Calculated properties

According to HSE06-D3//r2SCAN+rVV10, InMe3 adsorbed on GaN(0001), with H on three in four of the top Ga atoms (coverage 0.95 per nm², reacted: split into InCH3 (on Ga), CH3 (on Ga) and CH4 (with H from the surface, unbound), 2 In-C bonds opened) (remark: not checked against measurements; the slab has an unscreened polarization field; other products may be lower) has an adsorption energy of the reacted state relative to the gas-phase molecule (negative if exothermic) of -3.17 eV.

According to HSE06 hybrid DFT, a regular Si-Ge bond near the interface of SiO2 on Ge(001) (0.2 Å into the amorphous SiO2 from interface 2, total charge 0, reaction: Si-Ge + HF → Si-F + H-Ge) (remark: one path at one site in one model; an end point may not be fully relaxed; the path dips below its start; not checked against measurements) has an energy of the initial state with respect to the neutral site plus free HF of -0.06 eV.

According to HSE06 on r2SCAN geometries, a Ga atom (bonded to 5 O; 3.70 Å from the defect) at an O vacancy holding two H (charge 0; as two H on metals; the missing O was bonded to 3 Ga; nearest metals Ga at 1.6 Å, Ga at 2.1 Å, Ga at 2.4 Å, In at 3.3 Å and Ga at 3.4 Å) in amorphous In-Ga mixed oxide with a molar In-to-Ga ratio of 1:1 (remark: such values missed their lab check; a learned potential made the glass; includes a lasting rearrangement of the glass) has a NQCC C_Q for Ga-71 of -27.7 MHz.

At the ωB97M-V/C-PCM//B3LYP-D4 level, the aqueous oxidation of the Si-H bond of SiH(SiH3)(OH)-H (a cluster model of silicon) by HO2⁻ (3 further explicit waters, etchant at 1 mol/L, multistep oxidation) (remark: this method missed its lab check; the change with temperature is unreliable; probably too high, as this functional overestimates saddles with a long O-O bond) shows a log10 k (Eyring, per bond, k in s⁻¹, 80 °C, 1 M etchant) of 3.9.

According to rev-vdW-DF2, the MoOCl₄ adsorbate on the Si termination of Mo₃Si(110) with an existing CH₃ adlayer (5.9 CH₃ nm⁻²) (surface cell area 1.35 nm²) (remark: the layer rearranges into a higher form than its reference, and a lower one may exist) has a q_ads (Bader) of -1.24 e, a work-function difference between the surface with and without the adsorbate of 0.79 eV and a highest harmonic vibrational frequency of the adsorbate of 977 1/cm.

According to harmonic transition-state theory on rev-vdW-DF2, the reaction Ni(PF3)4* → Ni(PF3)3* + PF3* on Ni/Si-terminated NiSi(111) (remark: this method missed its lab check on barriers) has a log10 γ at 300 °C, γ = reaction probability per gas-surface collision of -9.3.

At the r2SCAN on HSE06 geometries level, an indium dopant on a hafnium site (In_Hf) in ferroelectric orthorhombic hafnium dioxide (charge 0, spin 1/2, about C1 symmetry, nucleus: O with 2 Hf at 2.04 to 2.14 Å, 1 O at 2.32 Å and 1 In at 2.47 Å, with the most spin) (remark: a lower, rearranged state exists; the electron may be partly the host's own) shows an e²qQ/h for ¹⁷O of -8.40 MHz and an atomic spin population (Voronoi partitioning) of 0.485 electrons.

At the r2SCAN+rVV10 level, a gain peak (mostly the symmetric C-H stretch of CH2 bonded to C and N) in the infrared difference spectrum (after less before, reacting groups only, field normal to the surface, 20 cm-1 line width) of the step O-H* + SiMe3(NEt2) → O-SiMe2(NEt2)* + CH4 on OH-terminated amorphous SiO₂ (4.1 OH nm⁻²) (cell area 1.5 nm²) (remark: such values missed their lab check in r2SCAN+rVV10; one small patch, and a learned potential made the glass; the product may have lower forms) shows a harmonic vibrational frequency of 2998 1/cm.

According to ωB97X-D3(BJ), the gas-phase conversion of B(CH₃)₃ to B(CH₃)₂(NHNH₂) via protonolysis by N₂H₄ with release of CH₄ has an entropy of the singlet transition state relative to the separated reactants at 298 K and 1 bar of -177.8 J/(mol K) and a zero-point energy correction to the activation enthalpy from separated reactants (singlet pathway) of 1.4 kJ mol⁻¹.

According to transition-state theory on ωB97M-V//r2SCAN+rVV10, the reaction O-H* + InMe3 → O-InMe2* + CH4 (first ligand exchange) on GaAs(110) passivated with OH on Ga and H on As, one on each top-layer atom (1.35 nm² surface cell) (remark: r2SCAN+rVV10 missed its lab check on barriers) has a log10 of the reaction rate per free site in s⁻¹ from the gas at 1 Torr and 100 °C of 1.8, a log10 of the reaction rate per free site in s⁻¹ from the gas at 1 Torr and 200 °C of 1.1, a log10 of the reaction rate per free site in s⁻¹ from the gas at 1 Torr and 300 °C of 0.7, a log10 of the reaction rate per free site in s⁻¹ from the gas at 1 Torr and 400 °C of 0.4, a log10(k/s⁻¹) from the adsorbed state at 100 °C of 2.3 and a log10(k/s⁻¹) from the adsorbed state at 200 °C of 4.6.

According to ωB97M-V/SMD//B3LYP-D4, the oxidation reaction between H₂SO₅(aq) and the silicon-carbon bond of Si(OSiH₃)₂(OH)-CH₃ (cluster representation of a low-permittivity organosilicate) (multi-step oxidation pathway, 3 extra explicit waters, 1 mol L⁻¹ pre-associated etchant) (remark: this method missed its lab check) has a relative electronic energy of the pre-reactive complex (separated reactants set to zero) of -41.7 kJ mol⁻¹, an electronic energy ΔE of transition state 1 (hydrogen transfer and Si–O bond formation) referenced to the free reactants of 27.2 kJ mol⁻¹, an electronic energy of INT (adduct) relative to infinitely separated reactants of 15.7 kJ mol⁻¹ and an electronic energy of the exit-channel complex relative to the separated-reactant asymptote of -388.2 kJ mol⁻¹.

At the rev-vdW-DF2 level, NH₂NH* on Mo(110) at an acac precoverage of 2.3 nm⁻² (1.75 nm² cell, acac: acetylacetonate) (remark: this method missed its lab check on clean surfaces; the layer has a lower arrangement that the search missed) shows a formation energy w.r.t. NH₃(g) + H₂(g) of 0.04 eV.

At the LC-ωPBE-D3(BJ)/SMD//B3LYP-D4 level, the attack of aqueous F⁻, accompanied by NH₄⁺, on SiGe (modeled by the GeH₂(OH)-SiH₃ cluster) with rupture of the Ge–Si bond (associative route in 1 M pre-associated etchant with 3 extra explicit solvent waters) (remark: this method missed its lab check; no saddle was found, so a constrained structure stands in for it) shows a ΔG of TS1 for Ge-F bond formation at 25 °C with respect to the separate reactants of 43.9 kJ mol⁻¹ and a relative free energy of TS2 at 25 °C (Ge-Si cleavage, separated reactants taken as zero) of 152.4 kJ mol⁻¹.

At the r2SCAN on HSE06 geometries level, Ga on Hf's site next to W on Hf's site in HfZrO4 in Pc (polar orthorhombic phase, Hf and Zr in alternate (001) planes, charge -2, spin 3/2, about C1 symmetry, nucleus: Zr with 7 O at 2.04 to 2.25 Å, 3.43 Å from the atom with the most spin) (remark: hardly checked against measurements for such a metal; the isotropic part lacks core polarization; in a test radical the isotropic part was over 25% off the all-electron value) shows a ⁹¹Zr dipolar hyperfine term T (A∥ = a_iso + 2T) of 0.28 MHz.

According to B3LYP-D4/C-PCM, the oxidative attack of CH3C(O)OOH on the Si–H bond of the SiGe model cluster SiH(GeH₃)₂-H in aqueous solution (3 extra explicit waters, c(etchant) = 1 mol/L, oxidation in one step) (remark: this method missed its lab check) has an increase in Gibbs energy at 25 °C across the pair of points setting the barrier in ωB97M-V of 120.8 kJ mol⁻¹.

At the PBE0-D3(BJ)/SMD//B3LYP-D4 level, the oxidation of the Si–Ge bond in Si(GeH₃)₃-GeH₃ (a cluster model of SiGe) by aqueous H₂O₂ in the presence of NH₃ (multi-step oxidation pathway, 3 extra explicit waters, 1 mol L⁻¹ pre-associated etchant) (remark: this method missed its lab check; ωB97M-V's barriers for Ge and SiGe are far above those from measured etch rates) shows a Δ‡G at 25 °C (greatest increase from the reactants or any preceding local minimum) of 89.8 kJ mol⁻¹ and a log10 k (Eyring, per bond, k in s⁻¹, 25 °C, 1 M preassociated etchant) of -2.9.

At the LC-ωPBE-D3(BJ)/SMD//B3LYP-D4 level, the In(OH)₂(H₂O)-OSn(OH)₃ cluster (model of an In-, Ga-, Zn- or Sn-based oxide such as IGZO or ITO) undergoing In-O bond cleavage by HF in aqueous solution (plus 3 explicit H2O, etchant conc. 1 M, route beginning with attachment of the incoming group to the metal) (remark: this method missed its lab check; a structure keeps a stray imaginary mode; includes the metal's uptake of water; the metal may hold too few waters; forms with a further bridge, which can be much lower, were left out) shows a product-complex free energy at 25 °C, referenced to the free reactants of -84.9 kJ mol⁻¹.

According to HSE06-D3(BJ)//r2SCAN+rVV10 with a CCSD(T) cluster correction, the reaction SiH3(g) + H* → SiH4(g) (abstraction by a radical) at a surface Ge atom on H-terminated Ge(001)-(2×1) (2.56 nm² surface cell) (remark: not checked against measurements) has a reaction energy ΔE, separated reactants → separated products of -0.86 eV, a pre-desorption reaction energy, from separated reactants to adsorbed products of -1.16 eV and an energy required to desorb the gaseous product of 0.30 eV.

At the LAK on r2SCAN geometries level, a Ga atom (neighbours O at 1.81, 1.83, 1.90 and 1.99 Å; nearest metal Zn at 2.73 Å; 4.68 Å from the defect) at an O vacancy (charge +1; the missing O was bonded to 2 Ga and 1 Zn; nearest metals Ga at 1.8 Å, Zn at 1.9 Å, Ga at 2.2 Å, Ga at 2.7 Å and Zn at 3.3 Å) in amorphous Ga-Zn oxide (Ga:Zn = 2:1) (remark: not checked against measurements; a learned potential made the glass; the isotropic part lacks core polarization; this form is never the stable one in HSE06) shows a ⁶⁹Ga isotropic hyperfine coupling constant of 54.8 MHz, a smallest-magnitude ⁶⁹Ga A-tensor principal value of 52.5 MHz, a principal ⁶⁹Ga hyperfine coupling constant of intermediate magnitude of 52.7 MHz and a principal ⁶⁹Ga HFCC (largest in magnitude) of 59.1 MHz.

At the HSE06 hybrid DFT level, Ni on Si's site near the interface of pseudomorphic Si0.75Ge0.25 on Si(001) (2.1 Å from interface 1 on the Si₀.₇₅Ge₀.₂₅ side, site with 4 Si neighbors) (remark: one site in one model; shallow levels aren't counted) shows a charge state with minimum formation energy at the Si₀.₇₅Ge₀.₂₅ VBM of 0.00 e and a thermodynamically stable charge state at EF = E_CBM in Si₀.₇₅Ge₀.₂₅ of -2 e.

According to HSEsol, a lanthanum dopant on a hafnium site adjacent to an yttrium dopant on a hafnium site (La_Hf–Y_Hf) in zircon-type hafnium orthosilicate (ground-state configuration in each charge state) (remark: the supercell may bias an open shell's anisotropy; not checked against measurements) has a lowest principal value of the defect elastic dipole, q = -1, Fermi energy at the valence-band maximum (expansion positive) of 35.3 eV, a P2 (principal elastic dipole components ordered P1 ≤ P2 ≤ P3, positive = expansive), q = -1, EF = E_VBM of 39.1 eV and a highest elastic dipole principal value for the defect with charge -1, Fermi level at the top of the valence band (expansion positive) of 43.2 eV.

At the r2SCAN meta-GGA level, an O atom (bonded to 4 In at 2.08 to 2.23 Å) in amorphous In-Zn mixed oxide with a molar In-to-Zn ratio of 5:1 (melt-quench model no. 4, without defects) (remark: such values missed their lab check; a learned potential made the glass) shows a ¹⁷O C_Q of 2.82 MHz and an EFG asymmetry parameter η of 0.89.

At the r2SCAN+rVV10 level, wurtzite ZnO with Li on 16.7% of the cation sites and Ga on 16.7% of the cation sites (stress-free, one quasi-random Zn32Li8Ga8O48 cell, single domain) (remark: this method missed its lab check) shows a piezoelectric charge coefficient (d33) of 13.7 pm/V, a piezoelectric charge coefficient (d31) of -6.4 pm/V, a piezoelectric charge coefficient (d15) of -13.6 pm/V and a d33,f of a substrate-clamped film along the c axis of 7.36 pm/V.

According to r2SCAN meta-GGA, an O atom (bonded to 1 In and 2 Ga; 3.82 Å from the defect) at interstitial H (charge -1; as a hydroxyl; nearest metals Ga at 2.5 Å, In at 2.7 Å, Ga at 2.8 Å, Ga at 3.0 Å and In at 3.1 Å) in amorphous In-Ga mixed oxide with a molar In-to-Ga ratio of 1:2 (remark: not checked against measurements; a learned potential made the glass; metals trap two of the electrons, and in HSE06 such forms are almost never as stable as charge +1; without the cell's charged background, about 0.2 eV higher per unit of positive charge; with the core hole its sign may differ) has an O 1s XPS binding energy shift (initial-state approximation) referenced to the mean of all O sites in the defect-free film of -0.30 eV and an initial-state contribution to the O 1s binding energy shift, referenced to the same atom with no defect present of -0.08 eV.

At the PBEsol on r2SCAN geometries level, an additional silicon atom in the amorphous TaN matrix (largest interstitial voids as initial sites, relaxed, arithmetic mean over sites) (remark: not checked against measurements; a learned potential made the glass; the glass settled further at some sites; an estimate, as the glass settled further at some sites) shows a solution energy with respect to elemental bulk Si of 0.29 eV.

At the HSE06 ΔSCF on r2SCAN+rVV10 geometries level, a Si atom (in SiH; bonded to H, and to 3 O of the surface) of the adsorbed product of the step O-H* + (O)2SiHCl* → (O)3SiH* + HCl (earlier: SiHCl3 binds at O-H and loses Cl as HCl, then the grafted group loses Cl as HCl to another O-H) on hydroxylated α-Al2O3(0001), with 15.3 bridging OH per nm² (coverage 0.73 per nm²) (remark: its lab check passed, but had no case like this; the product may have lower forms) shows an EB(Si 2p3/2) (adsorbate-free surface E_vac = 0, calibrated to one experimental line) of 105.75 eV.

According to G0W0@ωB97X-D3(BJ)//ωB97X-D3(BJ), gaseous Mo(NtBu)2(NMe2)2 (name: bis(tert-butylimido)bis(dimethylamido)molybdenum) (remark: not checked against measurements) has a vertical ionization energy from occupied level 19 (counted from the HOMO, degenerate levels as one) of 15.5 eV, a vertical ionization energy from occupied level 20 (counted from the HOMO, degenerate levels as one) of 17.4 eV, a vertical ionization energy from occupied level 21 (counted from the HOMO, degenerate levels as one) of 19.6 eV, a vertical ionization energy from occupied level 22 (counted from the HOMO, degenerate levels as one) of 22.3 eV, a vertical ionization energy from occupied level 23 (counted from the HOMO, degenerate levels as one) of 22.4 eV and a vertical ionization energy from occupied level 24 (counted from the HOMO, degenerate levels as one) of 26.3 eV.

At the r2SCAN meta-GGA level, Ge substituting for W in amorphous W₃₉Si₂₃N₃₈ (averaged over sites) (remark: not checked against measurements; a learned potential made the glass) shows a ΔE_sub, reference: bulk Ge, bulk W of 0.87 eV.

At the r2SCAN+rVV10 level, a ferroelectric Pca2_1 Hf₀.₅Zr₀.₅O₂(001) film sandwiched between Mo(110) electrodes under short-circuit conditions (8 cation planes thick, ordered alloy, bcc Mo strained to fit the film, abrupt single-domain model, polarization counted from cubic fluorite, with Ti in place of the metal of the electrode's first plane at its top interface, polarized toward the top interface, at the interface that the polarization points away from) (remark: not checked against measurements) shows a distance between the film's outermost cation plane and the first electrode plane of 2.75 Å, a buckling of the first electrode layer of 0.28 Å, a Q_Bader/A of the electrode's nearer half of 2.76 e/nm², an average atoms-in-molecules (AIM) charge q(O) of the film's outermost oxygen of -1.25 e and a Δz_max of the film's O beyond its outermost cations of 1.45 Å.

At the HSE06 hybrid DFT level, Co on W's site beside O on Se's site in free-standing monolayer 2H-WSe₂ (remark: a hybrid suits the metal reservoir poorly; not checked against measurements) shows a formation energy when neutral (from hcp Co, O2 gas, bcc W and solid Se) of 1.68 eV.

At the r2SCAN on r2SCAN+rVV10 geometries level, an O atom (in C12H9Co2O6; bonded to C; O-C 1.18 Å) of reacted dicobalt hexacarbonyl tert-butylacetylene (split into C12H9Co2O6 (on O and Ru) and H (on Ru)) on (2×2)-O/Ru(0001) (0.25 ML, hcp hollow) (at a coverage of 0.57/nm²) (remark: other products may be lower) shows a net Bader charge of the oxygen atom in the ground state of -1.14 e, a QTAIM charge of O in the presence of the core hole, including the hole's charge of -0.75 e and a Bader electrons gained by the adsorbate upon core-hole creation (overestimates the charge transfer) of 0.84.

According to r2SCAN meta-GGA, a Ga atom (bonded to 4 O; 2.45 Å from the defect) at an O vacancy holding two H (charge +2; as one H on metal and a hydroxyl; the missing O was bonded to 4 Zn; nearest metals Zn at 1.8 Å, Zn at 1.9 Å, Zn at 2.1 Å, Zn at 2.4 Å and Zn at 3.4 Å) in amorphous Ga-Zn oxide (Ga:Zn = 1:2) (remark: not checked against measurements; a learned potential made the glass; without the cell's charged background, about 0.2 eV higher per unit of positive charge; with the core hole its sign may differ) has a Ga 1s XPS binding energy shift (initial-state approximation) referenced to the mean of all Ga sites in the defect-free film of -0.08 eV and an initial-state contribution to the Ga 1s binding energy shift, referenced to the same atom with no defect present of 0.30 eV.